r²SCAN+rVV10 predicts that the etch step (*Si)2SiF2 + HCl(g) → (*Si)SiClF2 + *SiH (HCl breaking the Si-Si back bond; once the site has reacted with 1 F2) on F-terminated Si(111) (one F per surface Si atom) (1.15 nm² cell) (remark: not checked against measurements; an adsorbed atom starts beneath the surface) has a reactant adsorption energy (negative if bound) of -0.16 eV. HSE06-D3(BJ)//r²SCAN+rVV10 gives the etch step (*O)3Zr(OH) + HF(g) → (*O)3ZrF + H2O(g) (HF replacing OH; Zr in place of the reacting Si atom) on α-cristobalite SiO2(101) surface with 4.9 single silanols/nm² (1.63 nm² cell) (remark: not checked against measurements; a lower adsorbed state, with the proton already passed, may exist) a reactant adsorption energy (negative if bound) of -0.69 eV.